DFT results

1. a-Al<sub>2</sub>O<sub>3</sub>/crystalline Cu<sub>3</sub>Ir interface, with 7 interfacial O atoms per nm²: r²SCAN with HSE06 band edges (remark: a learned potential made the glass; doubtful) p-type Schottky barrier 1.918 eV
2. film of PtPb<sub>4</sub> on ZnS (001): DFT-r2SCAN specific interface energy γ<sub>i</sub> 0.82 J/m2
3. Ge/In0.125Al0.875As on Ge(110): HSE06 + SOC E<sub>v</sub>(Ge) - E<sub>v</sub>(In<sub>0.125</sub>Al<sub>0.875</sub>As) 1.057 eV, calculated band gap E<sub>g</sub> of Ge 0.716 eV, calculated band gap E<sub>g</sub> of In<sub>0.125</sub>Al<sub>0.875</sub>As 1.811 eV
4. film of tetragonal VNi<sub>3</sub> (112) on orthorhombic MgGeN<sub>2</sub> (100): r²SCAN+rVV10 smallest cross-interface atomic separation 1.86 Å, interface dipole potential 1.42 eV
5. cubic ZnSe (110) on an orthorhombic MgGeN<sub>2</sub> (010) substrate: r²SCAN+rVV10 with HSE06 band edges E<sub>v</sub>(ZnSe) - E<sub>v</sub>(MgGeN<sub>2</sub>) 0.95 eV, E<sub>c</sub>(ZnSe) - E<sub>c</sub>(MgGeN<sub>2</sub>) -0.88 eV
6. InP/In0.875Ga0.125As0.375P0.625 on InP(001): HSE06 + SOC E<sub>c</sub>(In<sub>0.875</sub>Ga<sub>0.125</sub>As<sub>0.375</sub>P<sub>0.625</sub>) - E<sub>c</sub>(InP) -0.194 eV, E<sub>v</sub>(InP) - E<sub>v</sub>(In<sub>0.875</sub>Ga<sub>0.125</sub>As<sub>0.375</sub>P<sub>0.625</sub>) -0.205 eV, calculated band gap E<sub>g</sub> of InP 1.384 eV, calculated band gap E<sub>g</sub> of In<sub>0.875</sub>Ga<sub>0.125</sub>As<sub>0.375</sub>P<sub>0.625</sub> 0.985 eV
7. a-Sr<sub>0.8</sub>Si<sub>0.2</sub>O<sub>1.2</sub>/MoS<sub>2</sub> monolayer heterojunction: dielectric-dependent PBE0 (remark: a learned potential made the glass; this method failed its lab check) calculated insulator bandgap E<sub>g</sub> 5.088 eV
8. P4/mmm FePt(101) on P-1 CaGe2O5(010): r²SCAN+rVV10 smallest cross-interface atomic separation 1.92 Å, interface dipole potential -0.24 eV
9. In<sub>0.75</sub>Ga<sub>0.25</sub>As<sub>0.1875</sub>P<sub>0.8125</sub>–InAlP (In content 75%) heterointerface on In<sub>0.5</sub>Ga<sub>0.5</sub>P(001): HSE06 + SOC E<sub>c</sub>(In<sub>0.75</sub>Al<sub>0.25</sub>P) - E<sub>c</sub>(In<sub>0.75</sub>Ga<sub>0.25</sub>As<sub>0.1875</sub>P<sub>0.8125</sub>) 0.349 eV, E<sub>v</sub>(In<sub>0.75</sub>Ga<sub>0.25</sub>As<sub>0.1875</sub>P<sub>0.8125</sub>) - E<sub>v</sub>(In<sub>0.75</sub>Al<sub>0.25</sub>P) 0.279 eV, calculated band gap E<sub>g</sub> of In<sub>0.75</sub>Ga<sub>0.25</sub>As<sub>0.1875</sub>P<sub>0.8125</sub> 1.373 eV, calculated band gap E<sub>g</sub> of In<sub>0.75</sub>Al<sub>0.25</sub>P 2.002 eV
10. a-Al<sub>2</sub>O<sub>3</sub>/crystalline TiW interface, with 2 interfacial O atoms per nm²: DFT-r2SCAN (remark: a learned potential made the glass) work function of the separated electrode 4.524 eV, unrelaxed work of separation 2.941 J/m2
11. HfO<sub>2</sub> (100) (Pca2<sub>1</sub>) on a tetragonal Zr<sub>3</sub>GeO<sub>8</sub> (001) substrate: r²SCAN+rVV10 with HSE06 band edges E<sub>v</sub>(HfO<sub>2</sub>) - E<sub>v</sub>(Zr<sub>3</sub>GeO<sub>8</sub>) 0.22 eV, E<sub>c</sub>(HfO<sub>2</sub>) - E<sub>c</sub>(Zr<sub>3</sub>GeO<sub>8</sub>) 0.54 eV
12. cubic La<sub>2</sub>Zr<sub>2</sub>O<sub>7</sub> (110) on a rhombohedral Ca<sub>2</sub>AsI (0001) substrate: r²SCAN+rVV10 with HSE06 band edges E<sub>v</sub>(La<sub>2</sub>Zr<sub>2</sub>O<sub>7</sub>) - E<sub>v</sub>(Ca<sub>2</sub>AsI) -1.48 eV, E<sub>c</sub>(La<sub>2</sub>Zr<sub>2</sub>O<sub>7</sub>) - E<sub>c</sub>(Ca<sub>2</sub>AsI) 1.97 eV
13. P-3m1 SnS2(0001) on R-3m Bi2Te2Se(0001): r²SCAN+rVV10 with HSE06 band edges E<sub>v</sub>(SnS<sub>2</sub>) - E<sub>v</sub>(Bi<sub>2</sub>Te<sub>2</sub>Se) -1.82 eV
14. P21/c La2Si2O7(011) on Pbcn CaNb2O6(110): r²SCAN+rVV10 with HSE06 band edges E<sub>v</sub>(La<sub>2</sub>Si<sub>2</sub>O<sub>7</sub>) - E<sub>v</sub>(CaNb<sub>2</sub>O<sub>6</sub>) 1.38 eV, E<sub>c</sub>(La<sub>2</sub>Si<sub>2</sub>O<sub>7</sub>) - E<sub>c</sub>(CaNb<sub>2</sub>O<sub>6</sub>) 3.05 eV
15. Ba (110) on an Al-ended LiAlO<sub>2</sub> (101) (γ-LiAlO2 structure) substrate: r²SCAN+rVV10 (remark: this method failed a lab check: a work of adhesion's change between two substrates) work of separation 1.78 J/m2, effective work of adhesion min(W<sub>sep</sub>, 2γ_metal) 0.80 J/m2, equilibrium wetting angle θ<sub>eq</sub> 0 degrees
16. CuZn(110) on ZnO(11−20) (wurtzite structure): r²SCAN+rVV10 equilibrium interfacial distance d<sub>0</sub> 2.12 Å
17. film of Nb<sub>3</sub>Ga<sub>2</sub> on diamond (110): DFT-r2SCAN specific interface energy γ<sub>i</sub> 4.16 J/m2
18. film of Ir on Si (001): DFT-r2SCAN specific interface energy γ<sub>i</sub> -1.72 J/m2
19. ZrSi on Si(110), with segregated Sc: DFT-r2SCAN specific interface energy γ<sub>i</sub> 0.65 J/m2
20. largely disordered Tl3Ni on amorphous HfO2 with 2 O/nm² between them: DFT-r2SCAN (remark: a learned potential made the glass) work function of the separated electrode 3.958 eV, unrelaxed work of separation 1.483 J/m2
21. F-43m InSb(110) on P-4m2 Ga2AsP(100) [zincblende (110)]: r²SCAN+rVV10 work of separation 0.69 J/m2, smallest cross-interface atomic separation 2.57 Å, interface dipole potential -0.37 eV
22. film of Ta on Ga<sub>2</sub>AsP (001): r²SCAN with HSE06 band edges (remark: this method failed a lab check: a barrier's change between two contacts on one III–V crystal; this method failed a lab check: a barrier's change between two nitrides or other such compounds on Si or Ge) n-type Schottky barrier 1.07 eV, p-type Schottky barrier 0.73 eV
23. a-ZrO<sub>2</sub>/crystalline Ta<sub>3</sub>AlN<sub>4</sub> interface, with 7 interfacial O atoms per nm²: r²SCAN with HSE06 band edges (remark: a learned potential made the glass; doubtful) p-type Schottky barrier 3.862 eV
24. film of orthorhombic Zr<sub>3</sub>AlN (001) on tetragonal SrHBr (001): r²SCAN+rVV10 smallest cross-interface atomic separation 2.83 Å, interface dipole potential 0.70 eV